Simulation summary

compound, symmetry, case, method, remark, result
solid Er(C2H12B2N)3(thf) (C2H12B2N has SMILES [BH3-][N+]([BH3-])(C)C), -, "molecular crystal, space group Pca21, 8 formula units per primitive cell, an ordered model of a disordered crystal", rev-vdW-DF2, -, "dens. 1.370 g/cm^3; min(a, b, c) 10.214 angstrom; lattice constant along the cell axis of intermediate length 20.248 angstrom; largest of the lattice parameters a, b and c 21.317 angstrom"
Sn-alloyed polar Pca2₁ ZrO2 with Sn on 6.25% of cation sites, -, "(001) film, in-plane biaxial strain +2%, a single quasi-random Zr30Sn2O64 configuration", r2SCAN+rVV10, -, mass per unit volume 5.939 g/cm^3; effective polar-mode frequency 285 cm^-1
tetragonal (P42/nmc) Hf0.5Zr0.5O2 with Y on 12.5% of the cation sites and F on 6.25% of the anion sites, -, "stress-free, one quasi-random Hf14Zr14Y4O60F4 cell", r2SCAN+rVV10, "the tetragonal cell is distorted, and is tetragonal only on average", mass per unit volume 7.878 g/cm^3
tetragonal (P42/nmc) HfO2 with Ba on 3.12% of the cation sites and W on 3.12% of the cation sites, -, "stress-free, one quasi-random Hf30BaWO64 cell", r2SCAN+rVV10, "the tetragonal cell is distorted, and is tetragonal only on average", mass per unit volume 10.320 g/cm^3; effective polar-mode frequency 225 cm^-1
polar orthorhombic Hf0.5Zr0.5O2 (No. 29) with 3.12% of the anions replaced by N and 1.56% of the O sites vacant to balance charge, -, "(111) film, in-plane biaxial strain 0%, a single quasi-random Hf16Zr16O61N2 configuration", r2SCAN+rVV10, -, mass per unit volume 8.200 g/cm^3; effective polar-mode frequency 311 cm^-1
amorphous-phase Ru24Ta36C40, -, structure obtained by quenching the liquid, GGA-PBEsol, some light atoms bonded to each other; one sample is partly crystalline; a learned potential made the glass, gravimetric density 13.0 g/cm^3
NiSi (nickel monosilicide), Pnma, "Ti randomly substituted for Ni, concentration 12% on the nickel sublattice, 6.2 per 100 sites overall", GGA-PBEsol, "a cell changed shape, which a film might not allow", mass per unit volume 5.76 g/cm^3; volumetric strain with respect to the ideal crystal with an equal number of sites (error bar of at least 0.5 percentage points) 4.1 %
Ta (tantalum), Im-3m, "Pd randomly substituted for Ta, 3.0 for every 100 atomic sites of the perfect crystal", GGA-PBEsol, -, mass per unit volume 17.0 g/cm^3; volumetric strain with respect to the ideal crystal with an equal number of sites (error bar of at least 0.5 percentage points) -0.5 %